| Compound | Case | Method | Remark | Contribution of the assigned motion to the band [%] |
|---|---|---|---|---|
| hydroxylated (-111) surface of monoclinic HfO2 with 2.3 terminal OH/nm² and 2.3 bridging OH/nm² | band of the antisymmetric Ru-C stretch of CH bonded to two C and Ru (one mode per cell) at the reacting site after the step O-H* + RuCp2 → O-Ru(C5H5)* + CpH, in-plane cell area of 1.3 nm² | r2SCAN+rVV10 | the product may have lower forms; less sure, as it couples to atoms that were held | 57 |